| crystal | space group | case | method | remark | result |
|---|---|---|---|---|---|
| a free-standing (111) film of 5 cation layers cut from cubic (fluorite, Fm-3m) CeO2 | - | with 1 NH3 taken up on each face per 51 Å² cell | r2SCAN+rVV10 | not checked against measurements | mean d(M–NH<sub>3</sub>) for surface NH<sub>3</sub> bonded to 1 cation 2.65 angstrom; average q<sub>Bader</sub> of surface NH<sub>3</sub> bound to 1 cation 0.07 e; ⟨d<sub>M</sub>–O⟩ for surface μ_3-O 2.35 angstrom; ⟨q<sub>Bader</sub>⟩ of surface O_3c -1.20 e; ⟨d<sub>M</sub>–O⟩ for surface μ_4-O 2.35 angstrom; ⟨q<sub>Bader</sub>⟩ of surface O_4c -1.18 e |
| the reaction CHCHCHCHCHC* → CHCHCH* + CHCHC* on Si-terminated tetragonal MoSi2(112) | - | - | optB88-vdW//rev-vdW-DF2 | the same calculation in rev-vdW-DF2 missed its lab check | activation energy (E<sub>a</sub>) relative to the adsorbed reactant state 1.51 eV |
| clean Si(001)-2x1 with its in-plane lattice constant changed by −1.5% | - | reaction Si2H6(g) → Si2H5* + H* (dissociative adsorption) at the two atoms of one dimer (bare Si and bare Si), 2.29 nm² simulation cell | r2SCAN+rVV10 | - | R(Si-Si) in the transition-state geometry, new bond 2.89 angstrom; d(H–Si) at the TS (bond formed) 1.62 angstrom; R(Si-H) in the transition-state geometry, bond broken 1.70 angstrom; minimum possible magnitude of the imaginary frequency at the saddle point 130 1/cm |
| the 180° domain wall on (31-40) in wurtzite AlN | - | an IDB* with a kink every 3½ cells, whose step moves those kinks, at +5% biaxial strain across the polar axis | HSE06 on r2SCAN+rVV10 geometries | not checked against measurements; small changes of the gap are unreliable | computed band gap (of a single domain, on the supercell's k-mesh) 4.6 eV; computed band gap (with the walls, on the supercell's k-mesh) 4.5 eV; valence band maximum relative to that of a single domain 0.06 eV; CBO relative to a single domain -0.03 eV |
| w-ZnO:Mg with Mg at 50% of cation sites, located in every other (0001) cation plane | - | no applied stress or strain, modeled with a Zn<sub>24</sub>Mg<sub>24</sub>O<sub>48</sub> cell | r2SCAN+rVV10 | - | mean Mg charge state from Bader partitioning, positive for electron loss 1.73 e; mean Zn charge state from Bader partitioning, positive for electron loss 1.27 e; mean O charge state from Bader partitioning, positive for electron loss -1.50 e |
| two-atom system of uncharged B and Zn in free space | - | spin treatment: unrestricted, state: lowest found | scalar-relativistic r2SCAN | - | net number of unpaired spins at a separation of 0.35 Å 1; net number of unpaired spins at a separation of 0.4 Å 1; net number of unpaired spins at a separation of 0.45 Å 1; net number of unpaired spins at a separation of 0.5 Å 1; net number of unpaired spins at a separation of 0.6 Å 3; net number of unpaired spins at a separation of 0.7 Å 3 |
| the gas-phase dissociative ionization e⁻ + AlOCl2 → AlCl2 + O⁺ + 2 e⁻ | - | - | r2SCAN-D4//ωB97X-D3(BJ) | not checked against measurements | thermodynamic threshold energy at 0 K 18.28 eV |
| bare Ru(0001) | - | B atom (bonded to 3 H, and to 3 Ru of the surface) of intact adsorbed BH3, coverage 0.99 per nm² | r2SCAN+rVV10 | - | minimum bond distance r<sub>min</sub>(B–H) 1.31 angstrom; maximum bond distance r<sub>max</sub>(B–H) 1.32 angstrom; adsorbate–substrate bond distance d(B–Ru) 2.13 angstrom; height along the surface normal, measured from the adsorbate-free slab's topmost heavy atom 1.4 angstrom |
| a-Al<sub>2</sub>O<sub>3</sub> with an OH site density of 7.2 sites/nm² | - | reaction C5H7O2* + H* → Hacac at a full inhibitor layer of acetylacetone (enol) (bound by Hacac + OH* → C5H7O2* + H2O; 3.6 per nm²), 1.11 nm² periodic slab model | transition-state theory on HSE06-D3(BJ)//r2SCAN+rVV10 | r2SCAN+rVV10 missed its lab check on layers' densities and losses; one patch of a glass that a learned potential made; the loss may only thin the layer; the slab has a lower form | log10(r<sub>net</sub> / s⁻¹) per site at 150 °C, competing reactions neglected 1.9; log10(r<sub>net</sub> / s⁻¹) per site at 250 °C, competing reactions neglected 4.0; log10(r<sub>net</sub> / s⁻¹) per site at 350 °C, competing reactions neglected 5.5; log10(r<sub>net</sub> / s⁻¹) per site at 450 °C, competing reactions neglected 6.6 |
| CH<sub>3</sub>NH<sub>2</sub>* ⟶ CH<sub>3</sub>NH* + H* at the Si-terminated (011) facet of IrSi (lattice constants b < a < c) | - | - | harmonic transition-state theory on rev-vdW-DF2 | this method missed its lab check on barriers | log10 of the forward rate coefficient in s⁻¹ at 200 °C 6.9; log10 of the forward rate coefficient in s⁻¹ at 300 °C 8.0; log10 of the forward rate coefficient in s⁻¹ at 400 °C 8.7; 300 °C reverse rate constant per site at unit coverages, log10(k/s⁻¹) 6.9; log10 of the reaction probability per gas-surface collision at 300 °C 0.0 |
| rutile tin(IV) oxide | - | point defect V<sub>O</sub>, charge +2, atom: O with 3 Sn at 2.02 to 2.21 Å, 2.5 Å from the defect | r2SCAN ΔSCF | such values missed their lab check | O 1s core-electron binding energy shift (ΔCEBE) relative to the pristine lattice 1.26 eV; O 1s initial-state CLS vs. defect-free bulk 1.44 eV; final-state contribution to the O 1s core-level shift relative to the perfect crystal -0.18 eV |
| amorphous In-Zn oxide (In:Zn = 1:1) | - | Zn atom (bonded to 4 O; 2.80 Å from the defect) at interstitial H (charge -1; as a hydroxyl; nearest metals Zn at 2.5 Å, In at 2.6 Å, In at 2.7 Å, Zn at 2.8 Å and In at 2.8 Å) | LAK on r2SCAN geometries | such values missed their lab check; a learned potential made the glass; it may ionize in a larger cell; metals trap two of the electrons, and in HSE06 such forms are almost never as stable as charge +1; includes a lasting rearrangement of the glass | ⁶⁷Zn NQCC (C_Q) 31.4 MHz |
| ditantalum silicide | I4/mcm | point defect Ta<sub>Si</sub> | RPBE + defect scattering theory | not checked against measurements; spin-orbit coupling would change it | average residual resistivity per at.% over crystal directions, dilute limit 60.5 μΩ cm per at.% |
| the Si vacancy on Si/Ti-terminated FeB-type TiSi(001) | - | ideal cut, lowest-energy termination | r2SCAN | not checked against measurements; may include the magnetism of the slab's underside; uses lower magnetic states in which it wasn't relaxed; this ideal face wouldn't be stable in equilibrium | hop-rate prefactor across [010] (Vineyard, harmonic approximation) 260 THz; imaginary frequency of the transition state across [010] (absolute value) 3.3 THz |
| complex formation step C<sub>2</sub>H<sub>7</sub>NO + [Fe(H<sub>2</sub>O)<sub>6</sub>]³⁺ ⇌ [Fe(C<sub>2</sub>H<sub>7</sub>NO)(H<sub>2</sub>O)<sub>5</sub>]³⁺ + H<sub>2</sub>O in aqueous medium | - | ligand, in any protonation state: ethanolamine | LC-ωPBE-D3(BJ)/SMD//B3LYP-D4 with no outer waters | the same calculation in ωB97M-V/SMD missed its lab check; the method's mean absolute error on like measurements is 8.8 log units | log10 of the stability constant at 25 °C 14.8 |
| gas-phase dissociative ionization e⁻ + InH2(NMe2) → InH2⁺ + NMe2 + 2 e⁻ | - | - | r2SCAN-D4//ωB97X-D3(BJ) | not checked against measurements | thermodynamic threshold energy at 0 K 9.26 eV |